Calculated properties

With DFT-PBEsol, we obtain for Ti<sub>4</sub>W<sub>5</sub> intermetallic (P-3m1, no. 164) (remark: without LO-TO splitting) a highest zone-center phonon frequency of 251 cm-1. With DFT-PBEsol, we obtain for magnesium zinc scandium oxide (MgZnSc<sub>4</sub>O<sub>8</sub>) (R3m, no. 160) an elastic constant C33 of 243.6 GPa, an elastic constant C44 of 56.84 GPa, a Poisson's ratio (Hill average) of 0.317, a longitudinal speed of sound in a polycrystal of 7.893 km/s, a transverse speed of sound in a polycrystal of 4.090 km/s and an elastic Debye temperature of 600.6 K. Calculations on ordered ZnS<sub>0.75</sub>Se<sub>0.25</sub> (P-4m2, no. 115) with DFT-PBEsol yield a volume of 20.0 Å³/atom. With r2SCAN+SOC, we obtain for Cu6SnWSeS7 (R3m) a formation energy of -0.49 eV/atom.